Crystal & Symmetry & System & Method & Remark & Principal ¹³C hyperfine value (smallest in size) [MHz] & Principal ¹³C hyperfine value (middle in size) [MHz] & Principal ¹³C hyperfine value (largest in size) [MHz] & Core-polarization part of the isotropic ¹³C hyperfine coupling [MHz] \\
\hline
4H-SiC & P63mc & Be on Si's site next to Mg on Si's site, 4H polytype, charge 0, spin 1, on the hexagonal site of Si and the hexagonal site of Si, about C1 symmetry, nucleus: C with 1 Be at 1.79 Å, 2 Si at 1.85 to 1.86 Å and 1 Mg at 2.14 Å, 3.58 Å from the atom with the most spin & HSE06 & may be spin-contaminated & -8.77 & -10.0 & 38.4 & -18.7 \\